Calculated properties

vacancy-ordered double perovskite cesium hexachlorostannate, (110) surface plane, film 14.6 angstroms in thickness by PBEsol -> surface formation energy 0.10 J/m2
Pt2Mo-type MoNi2 (space group Immm), (110) surface plane, film 10.5 angstroms in thickness by MACE-MPA-0 (machine-learned potential) -> surface formation energy 2.31 J/m2
WGeSi (space group I4mm), (110) surface plane, film 6.9 angstroms in thickness by rev-vdW-DF2 (remark: doubtful: it includes the strain energy of another functional's geometry) -> surface formation energy 2.13 J/m2
vacancy-ordered double perovskite Cs2TeCl6 (space group Fm-3m), (111) surface, 6.0 Å film by PBEsol -> surface formation energy 0.06 J/m2
AuCrO2 (space group R-3m), (11-20) surface plane, film 9.1 angstroms in thickness by vdW-DF-C09 (remark: doubtful: it includes the strain energy of another functional's geometry) -> surface formation energy 1.73 J/m2
B11 ZrAg (space group P4/nmm), (001) surface plane, film 13.1 angstroms in thickness by r²SCAN -> surface formation energy 2.48 J/m2
CoNiAl2 (space group P4/mmm), (110) surface plane, film 4.0 angstroms in thickness by r²SCAN -> surface formation energy 2.16 J/m2
HfTiN2 (space group P4/mmm), (110) surface, 6.5 Å film by PBE (remark: doubtful: it includes the strain energy of another functional's geometry) -> surface formation energy 1.30 J/m2